Calculated properties

formula	space group	theory	remark	highest optical phonon frequency at Γ [cm^-1]
SnLa₂O₅	No. 62	r²SCANh	without LO-TO splitting	713